Compound, Space group, System, Theory, Remark, Isotropic ³⁵Cl hyperfine coupling a [MHz], Axial ³⁵Cl hyperfine coupling b (A∥ = a + 2b) [MHz]
4H-silicon carbide, #186, "substitutional chlorine on the carbon site complexed with substitutional beryllium on the silicon site, 4H polytype, charge 0, spin 1/2, on the hexagonal site of C and the quasi-cubic site of Si, about C1 symmetry, nucleus: Cl with 3 Si at 2.21 to 2.50 Å and 1 Be at 2.23 Å, part of the defect, 2.5 Å from the atom with the most spin", r²SCAN on HSE06 geometries, the isotropic part lacks core polarization; in a test radical the isotropic part was over 25% off the all-electron value, 47.8, 2.02
α-Al2O3, R-3c, "Cl on O's site next to Ga on Al's site, charge +2, spin 1/2, about C1 symmetry, nucleus: Cl with 3 Al at 2.14 to 2.27 Å and 1 Ga at 2.33 Å, part of the defect, 2.76 Å from the atom with the most spin", HSE06 hybrid DFT, the isotropic part lacks core polarization; in a test radical the isotropic part was over 25% off the all-electron value, -0.31, 1.79